## Ag2HfCl6 (space group R-3)
PET-MAD-S 1.6 (machine-learned potential) results
isotropic shear modulus μ (Hill approximation): 6.66 GPa
polycrystalline Young's modulus (Hill): 17.56 GPa
stiffness matrix element C11: 23.61 GPa
stiffness matrix element C12: 11.68 GPa
stiffness matrix element C13: 10.82 GPa
stiffness matrix element C33: 33.17 GPa

## Ga2Al2B2Sb5P (space group C2)
PBEsol results
isotropic shear modulus μ (Hill approximation): 37.19 GPa
polycrystalline Young's modulus (Hill): 94.35 GPa
largest normal-mode wavenumber at the simulation cell's Brillouin-zone center: 531.9 cm⁻¹
mixing enthalpy with respect to Imm2 GaAlBP3 and Imm2 GaAlBSb3: 49.15 meV per atom
ν_H: 0.268
calculated Vickers hardness (empirical relation): 5.616 GPa

## rhombohedral Bi3AsSe3Te3 (space group R3m, no. 160)
PET-MAD-S 1.6+D3(BJ) (machine-learned potential) results
isotropic shear modulus μ (Hill approximation): 18.71 GPa
polycrystalline Young's modulus (Hill): 47.58 GPa
stiffness matrix element C11: 72.22 GPa
stiffness matrix element C12: 22.40 GPa
stiffness matrix element C13: 23.14 GPa
stiffness matrix element C33: 41.32 GPa

## monoclinic Pt3Pd6Tl2Cd (space group C2/m, no. 12)
MACE-MPA-0 (machine-learned potential) results
isotropic shear modulus μ (Hill approximation): 41.25 GPa
polycrystalline Young's modulus (Hill): 112.2 GPa
largest normal-mode wavenumber at the simulation cell's Brillouin-zone center: 171.5 cm⁻¹
ν_H: 0.360
longitudinal sound velocity v_l (polycrystalline): 3.659 km/s
polycrystalline shear wave velocity: 1.709 km/s

## hexagonal BaHfAs2 (space group P6_3/mmc, no. 194)
PET-OMat-S (machine-learned potential) results
isotropic shear modulus μ (Hill approximation): 36.50 GPa
polycrystalline Young's modulus (Hill): 91.93 GPa
stiffness matrix element C11: 97.81 GPa
stiffness matrix element C12: 38.99 GPa
stiffness matrix element C13: 46.40 GPa
stiffness matrix element C33: 117.6 GPa

## orthorhombic Tl3NbO4 (space group Imm2, no. 44)
MACE-MPA-0 (machine-learned potential) results
isotropic shear modulus μ (Hill approximation): 6.48 GPa
polycrystalline Young's modulus (Hill): 17.73 GPa
ν_H: 0.368
longitudinal sound velocity v_l (polycrystalline): 2.161 km/s
polycrystalline shear wave velocity: 0.988 km/s
Θ_D (elastic): 114.8 K

## orthorhombic MgZn3Te3Se (space group Amm2, no. 38)
SevenNet-l3i5 (machine-learned potential) results
isotropic shear modulus μ (Hill approximation): 18.07 GPa
polycrystalline Young's modulus (Hill): 47.46 GPa
largest normal-mode wavenumber at the simulation cell's Brillouin-zone center: 269.6 cm⁻¹
ν_H: 0.313
longitudinal sound velocity v_l (polycrystalline): 3.710 km/s
polycrystalline shear wave velocity: 1.934 km/s

## trigonal GeSi11 (space group P3m1, no. 156)
PBEsol results
isotropic shear modulus μ (Hill approximation): 59.53 GPa
polycrystalline Young's modulus (Hill): 146.8 GPa
stiffness matrix element C11: 181.3 GPa
stiffness matrix element C12: 53.62 GPa
stiffness matrix element C13: 37.11 GPa

## tetragonal Cs2AgF5 (space group P4/mmm, no. 123)
HSE06 results
isotropic shear modulus μ (Hill approximation): 7.48 GPa
polycrystalline Young's modulus (Hill): 19.48 GPa
stiffness matrix element C11: 29.13 GPa
stiffness matrix element C12: 4.87 GPa
stiffness matrix element C13: 9.02 GPa
stiffness matrix element C33: 49.25 GPa

## BaSr3Cl4Br4 (space group I4mm)
PBEsol results
isotropic shear modulus μ (Hill approximation): 12.27 GPa
polycrystalline Young's modulus (Hill): 32.80 GPa
largest normal-mode wavenumber at the simulation cell's Brillouin-zone center: 181.8 cm⁻¹
mixing enthalpy with respect to P4/nmm SrClBr and P4/nmm BaClBr: 4.431 meV per atom
ν_H: 0.337
longitudinal sound velocity v_l (polycrystalline): 3.596 km/s

## rhombohedral Sc2Cu3In2 (space group R-3m, no. 166)
MACE-MPA-0 (machine-learned potential) results
isotropic shear modulus μ (Hill approximation): 20.75 GPa
polycrystalline Young's modulus (Hill): 56.49 GPa
stiffness matrix element C11: 113.2 GPa
stiffness matrix element C12: 69.45 GPa
stiffness matrix element C13: 45.58 GPa
stiffness matrix element C33: 82.30 GPa

## trigonal Mo3IrRuAl3 (space group P3m1, no. 156)
PET-OMAD-S (machine-learned potential) results
isotropic shear modulus μ (Hill approximation): 79.98 GPa
polycrystalline Young's modulus (Hill): 212.0 GPa
stiffness matrix element C11: 325.9 GPa
stiffness matrix element C12: 152.6 GPa
stiffness matrix element C13: 124.0 GPa
stiffness matrix element C33: 370.0 GPa

## HfAlS (space group P4/nmm)
PET-OMAD-S (machine-learned potential) results
isotropic shear modulus μ (Hill approximation): 36.45 GPa
polycrystalline Young's modulus (Hill): 99.52 GPa
stiffness matrix element C11: 158.5 GPa
stiffness matrix element C12: 154.8 GPa
stiffness matrix element C13: 62.01 GPa
stiffness matrix element C33: 233.7 GPa

## rhombohedral FrBaF3 (space group R3c, no. 161)
B3LYP+SOC results
isotropic shear modulus μ (Hill approximation): 11.21 GPa
polycrystalline Young's modulus (Hill): 29.86 GPa
stiffness matrix element C11: 51.82 GPa
stiffness matrix element C12: 27.59 GPa
stiffness matrix element C13: 21.82 GPa
stiffness matrix element C33: 31.69 GPa

## orthorhombic TiNi5 (space group Cmmm, no. 65)
EAM (force field) results
isotropic shear modulus μ (Hill approximation): 69.44 GPa
polycrystalline Young's modulus (Hill): 181.8 GPa
ν_H: 0.309
longitudinal sound velocity v_l (polycrystalline): 5.582 km/s
polycrystalline shear wave velocity: 2.936 km/s
Θ_D (elastic): 430.2 K

## Ru3Rh2Al5 (space group P2/m)
MACE-MPA-0 (machine-learned potential) results
isotropic shear modulus μ (Hill approximation): 130.8 GPa
polycrystalline Young's modulus (Hill): 322.6 GPa
ν_H: 0.233
longitudinal sound velocity v_l (polycrystalline): 6.904 km/s
polycrystalline shear wave velocity: 4.072 km/s
Θ_D (elastic): 563.4 K

## monoclinic Au2Ga2SSe3 (space group C2, no. 5)
SevenNet-0 (machine-learned potential) results
isotropic shear modulus μ (Hill approximation): 12.34 GPa
polycrystalline Young's modulus (Hill): 33.91 GPa
ν_H: 0.374
longitudinal sound velocity v_l (polycrystalline): 2.987 km/s
polycrystalline shear wave velocity: 1.340 km/s
Θ_D (elastic): 155.5 K

## orthorhombic In3P2As (space group C222, no. 21)
PET-OMAD-S+D3(BJ) (machine-learned potential) results
isotropic shear modulus μ (Hill approximation): 29.18 GPa
polycrystalline Young's modulus (Hill): 76.22 GPa
largest normal-mode wavenumber at the simulation cell's Brillouin-zone center: 335.4 cm⁻¹
ν_H: 0.306
calculated Vickers hardness (empirical relation): 4.406 GPa
longitudinal sound velocity v_l (polycrystalline): 4.475 km/s

## ZrRuNiMg (space group F-43m)
MACE-MPA-0 (machine-learned potential) results
isotropic shear modulus μ (Hill approximation): 51.58 GPa
polycrystalline Young's modulus (Hill): 137.1 GPa
stiffness matrix element C11: 179.6 GPa
stiffness matrix element C12: 110.3 GPa
stiffness matrix element C44: 67.38 GPa
ν_H: 0.329

## tetragonal Ba2SrCaSb2 (space group P-4m2, no. 115)
PBEsol results
isotropic shear modulus μ (Hill approximation): 8.72 GPa
polycrystalline Young's modulus (Hill): 23.74 GPa
stiffness matrix element C11: 39.82 GPa
stiffness matrix element C12: 22.35 GPa
stiffness matrix element C13: 19.70 GPa
stiffness matrix element C33: 56.18 GPa

## tetragonal SrAgGa3 (space group I4mm, no. 107)
MACE-MPA-0 (machine-learned potential) results
isotropic shear modulus μ (Hill approximation): 21.08 GPa
polycrystalline Young's modulus (Hill): 54.74 GPa
stiffness matrix element C11: 64.93 GPa
stiffness matrix element C12: 24.45 GPa
stiffness matrix element C13: 39.57 GPa
stiffness matrix element C33: 80.66 GPa

## monoclinic ordered Sc2Te2.5Se0.5 (space group C2, no. 5)
PBEsol results
isotropic shear modulus μ (Hill approximation): 24.93 GPa
polycrystalline Young's modulus (Hill): 64.91 GPa
largest normal-mode wavenumber at the simulation cell's Brillouin-zone center: 272.5 cm⁻¹
mixing enthalpy with respect to R-3c Sc2Se3 and R-3c Sc2Te3: 11.83 meV per atom
ν_H: 0.302
longitudinal sound velocity v_l (polycrystalline): 4.080 km/s

## CuPt-ordered Ga0.5Al0.5As (space group R3m, no. 160)
PBEsol results
isotropic shear modulus μ (Hill approximation): 38.08 GPa
polycrystalline Young's modulus (Hill): 95.63 GPa
stiffness matrix element C11: 120.2 GPa
stiffness matrix element C12: 39.61 GPa
stiffness matrix element C13: 30.93 GPa

## hexagonal FrScSe2 (space group P6_3/mmc, no. 194)
PET-MAD-S 1.6 (machine-learned potential) results
isotropic shear modulus μ (Hill approximation): 22.59 GPa
polycrystalline Young's modulus (Hill): 56.95 GPa
stiffness matrix element C11: 71.47 GPa
stiffness matrix element C12: 22.89 GPa
stiffness matrix element C13: 20.53 GPa
stiffness matrix element C33: 86.39 GPa

## monoclinic Ta2AgPd3 (space group Pm, no. 6)
SevenNet-0 (machine-learned potential) results
isotropic shear modulus μ (Hill approximation): 37.57 GPa
polycrystalline Young's modulus (Hill): 105.2 GPa
largest normal-mode wavenumber at the simulation cell's Brillouin-zone center: 185.3 cm⁻¹
ν_H: 0.401
longitudinal sound velocity v_l (polycrystalline): 4.129 km/s
polycrystalline shear wave velocity: 1.680 km/s

## trigonal In3GaAl2Sb6 (space group P3m1, no. 156)
PET-MAD-S 1.6+D3(BJ) (machine-learned potential) results
isotropic shear modulus μ (Hill approximation): 23.81 GPa
polycrystalline Young's modulus (Hill): 61.30 GPa
stiffness matrix element C11: 82.86 GPa
stiffness matrix element C12: 34.23 GPa
stiffness matrix element C13: 24.99 GPa
stiffness matrix element C33: 98.19 GPa

## Ba2AgCu (space group R3m)
MACE-MPA-0 (machine-learned potential) results
isotropic shear modulus μ (Hill approximation): 6.45 GPa
polycrystalline Young's modulus (Hill): 16.45 GPa
stiffness matrix element C11: 29.98 GPa
stiffness matrix element C12: 10.56 GPa
stiffness matrix element C13: 4.54 GPa
stiffness matrix element C33: 16.83 GPa

## tetragonal ordered Hg0.75Zn0.25Te (space group I-42m, no. 121)
GAM results
isotropic shear modulus μ (Hill approximation): 13.25 GPa
polycrystalline Young's modulus (Hill): 34.30 GPa
stiffness matrix element C11: 39.02 GPa
stiffness matrix element C12: 22.41 GPa
stiffness matrix element C13: 22.35 GPa
stiffness matrix element C33: 38.59 GPa

## cubic Ba2ScTiO6 (space group Fm-3m, no. 225)
SevenNet-l3i5 (machine-learned potential) results
isotropic shear modulus μ (Hill approximation): 71.46 GPa
polycrystalline Young's modulus (Hill): 183.6 GPa
stiffness matrix element C11: 241.2 GPa
stiffness matrix element C12: 92.79 GPa
stiffness matrix element C44: 69.67 GPa
ν_H: 0.285

## tetragonal AgCuCdSiSe4 (space group I-4, no. 82)
PBEsol results
isotropic shear modulus μ (Hill approximation): 19.97 GPa
polycrystalline Young's modulus (Hill): 54.26 GPa
stiffness matrix element C11: 83.21 GPa
stiffness matrix element C12: 57.49 GPa
stiffness matrix element C13: 55.07 GPa

## monoclinic In2AlAs2Sb (space group Cm, no. 8)
PET-OMat-S (machine-learned potential) results
isotropic shear modulus μ (Hill approximation): 25.82 GPa
polycrystalline Young's modulus (Hill): 65.79 GPa
ν_H: 0.274
calculated Vickers hardness (empirical relation): 3.899 GPa
longitudinal sound velocity v_l (polycrystalline): 4.091 km/s
polycrystalline shear wave velocity: 2.283 km/s

## cubic ordered PdAl0.25Ga0.75 (space group Im-3m, no. 229)
MACE-MPA-0 (machine-learned potential) results
isotropic shear modulus μ (Hill approximation): 17.75 GPa
polycrystalline Young's modulus (Hill): 50.99 GPa
largest normal-mode wavenumber at the simulation cell's Brillouin-zone center: 220.8 cm⁻¹
mixing enthalpy with respect to Pm-3m PdAl and Pm-3m PdGa: 3.884 meV per atom
ν_H: 0.436
longitudinal sound velocity v_l (polycrystalline): 4.109 km/s